First-principles data

crystal, space group, system, method, remark, result
AgCu6, Immm, "(010) surface, 3.5 Å film", vdW-DF-cx, doubtful, density of electronic states g(E) within roughly 0.2 eV on either side of the Fermi level 0.350 states/eV per atom
ScZrRuAg, P4mm, -, PET-OMat-S (machine-learned potential), -, elastic stiffness constant C44 44.19 GPa; ν_VRH 0.341; longitudinal wave velocity of the polycrystalline aggregate 4.475 km s⁻¹; isotropic aggregate VS 2.199 km s⁻¹; Debye temperature ΘD from the average sound velocity 276.5 K
Ta2WSi2, P4/mbm, -, PBEsol, -, density of electronic states g(E) within roughly 0.2 eV on either side of the Fermi level 0.528 states/eV per atom; G_Hill 131.8 GPa; VRH Young's modulus 333.9 GPa; elastic stiffness constant C11 424.5 GPa; elastic stiffness constant C12 156.4 GPa; elastic stiffness constant C13 173.2 GPa
Pt3Al2, P63/mmc, "(0001) surface, 6.5 Å film", MEAM (force field), -, specific surface energy 1.37 J/m2